Calculations on CuNbO3F in P-1 with r2SCAN meta-GGA yield a bulk modulus of 108 GPa.
Calculations on trimanganese silicide (Mn3Si) in I4/mmm, tetragonal with r2SCAN meta-GGA yield a bulk modulus of 150 GPa.
Calculations on Y6In2O in Fm-3m, cubic with r2SCAN+rVV10 yield a bulk modulus of 66 GPa.
Calculations on Ba5P2O2 in Ima2, orthorhombic with r2SCAN meta-GGA yield a bulk modulus of 43 GPa.
Calculations on LiNi4Ge2 in P42/mnm, tetragonal with r2SCAN meta-GGA yield a bulk modulus of 141 GPa.
With r2SCAN meta-GGA, we obtain for MnP-type rhodium monosilicide a bulk modulus of 212 GPa.
Calculations on MgV5O10 in P-1, triclinic with r2SCAN meta-GGA yield a bulk modulus of 198 GPa.
Calculations on Nb2VB6 in P6/mmm, hexagonal with r2SCAN meta-GGA yield a bulk modulus of 295 GPa.
With r2SCAN+rVV10, we obtain for Y4BeI5 in C2/m, monoclinic a bulk modulus of 30 GPa.
With r2SCAN meta-GGA, we obtain for Hf5Ge4 in Pnma, orthorhombic a bulk modulus of 138 GPa.
Calculations on Cu4TeS3 in Pmn21, orthorhombic with r2SCAN+rVV10 yield a bulk modulus of 84 GPa.
Calculations on beta-SrGe(PO4)2 with r2SCAN meta-GGA yield a bulk modulus of 87 GPa.